DFT results

formula & symmetry & system & functional & remark & result \\
\hline
Ni$_9$InSb$_2$ & P-3m1, no. 164 & - & r²SCAN & - & lowest zone-center optical phonon frequency (negative if imaginary) 97.39 cm^-1 \\
Ta2AlC MAX phase & P63/mmc & - & PET-MAD-S 1.6 (machine-learned potential) & - & lowest zone-center optical phonon frequency (negative if imaginary) 56.77 cm^-1 \\
Zr$_4$NiCu & Cmmm, no. 65 & - & HSE & - & lowest zone-center optical phonon frequency (negative if imaginary) -46.81 cm^-1 \\
BaHfTe3 & R-3c & - & MACE-MPA-0 (machine-learned potential) & - & lowest zone-center optical phonon frequency (negative if imaginary) -30.02 cm^-1 \\
CaLaNiCu & Amm2, no. 38 & uniaxial strain ε = -1.5% along [001] & PET-OMAD-S (machine-learned potential) & doubtful: it relaxed to a cell whose proportions differ from the given one's by over 8% & lowest zone-center optical phonon frequency (negative if imaginary) 108.8 cm^-1 \\
TiCu$_2$Ir & Fm-3m, no. 225 & - & HSE & - & lowest zone-center optical phonon frequency (negative if imaginary) 117.5 cm^-1 \\
AgCuAl & P-3m1 & - & HSE & - & lowest zone-center optical phonon frequency (negative if imaginary) 70.50 cm^-1 \\
NiAu$_2$AgIn & P3m1, no. 156 & - & GGA-PBEsol & - & lowest zone-center optical phonon frequency (negative if imaginary) 64.51 cm^-1 \\
HgPbS$_2$ & P-4m2, no. 115 & external pressure of 0.5 GPa & N12 & - & lowest zone-center optical phonon frequency (negative if imaginary) 30.18 cm^-1 \\
Ag2ZnTiTe4 & I-4 & - & PET-OMat-S (machine-learned potential) & - & lowest zone-center optical phonon frequency (negative if imaginary) 32.54 cm^-1 \\
cubic Cu$_3$N & - & (001) biaxial strain, ε = +2.25% & r²SCAN & - & lowest zone-center optical phonon frequency (negative if imaginary) 89.24 cm^-1 \\
ZnY$_2$Sc & P4/mmm, no. 123 & - & PET-MAD-S 1.6 (machine-learned potential) & - & lowest zone-center optical phonon frequency (negative if imaginary) 95.23 cm^-1 \\
ZrTiPbN$_2$ & Cmcm, no. 63 & - & r²SCAN & - & lowest zone-center optical phonon frequency (negative if imaginary) -31.28 cm^-1 \\
CsKRb2Mg4P4 & I4mm & +1% biaxial strain in the (100) plane & GGA-PBEsol & - & lowest zone-center optical phonon frequency (negative if imaginary) 61.21 cm^-1; average electronic part of the relative permittivity 6.387; orientationally averaged refractive index in the long-wavelength limit 2.527 \\
SrCu$_2$ & Fd-3m, no. 227 & - & PET-MAD-S 1.6 (machine-learned potential) & - & lowest zone-center optical phonon frequency (negative if imaginary) -30.90 cm^-1 \\
Ba$_3$P$_2$O$_2$Se$_6$ & P-3m1, no. 164 & - & MACE-MPA-0+D3(BJ) (machine-learned potential) & - & lowest zone-center optical phonon frequency (negative if imaginary) -39.92 cm^-1 \\